First-principles data

Crystal	Space group	Method	Remark	ω_max(Γ) [cm-1]
Zr-Mo compound ZrMo5	Cmmm	PBEsol	without LO-TO splitting	261
Sb4GaN4As	I-4m2	PET-MAD-S 1.6 (machine-learned potential)	without LO-TO splitting	644
Li2Ta2SeS3	P3m1	MACE-MPA-0 (machine-learned potential)	without LO-TO splitting	339
rubidium manganese iodide Rb2MnI6	Fm-3m	PBEsol	without LO-TO splitting	209
Ti-Mo-Ir compound Ti3MoIr2	P-3m1	MACE-MPA-0 (machine-learned potential)	without LO-TO splitting	259
calcium niobium nitride Ca3NbN3	Cmcm	r2SCAN	without LO-TO splitting	775
Nb3Ni2AgAl15	Cm	SevenNet-0 (machine-learned potential)	without LO-TO splitting	369
Na2ZnBr2I2	P1	r2SCAN	without LO-TO splitting	202
Hf-Ni compound Hf8Ni	I4/mmm	MACE-MPA-0 (machine-learned potential)	without LO-TO splitting	134
molybdenum chromium rhodium nitride Mo2CrRhN	P4/mmm	PBEsol	without LO-TO splitting	703
Mg2Cd2Se3Te	C2	PET-MAD-S 1.6+D3(BJ) (machine-learned potential)	without LO-TO splitting	294
BaPdC2O6	R-3m	MACE-MPA-0 (machine-learned potential)	without LO-TO splitting	1297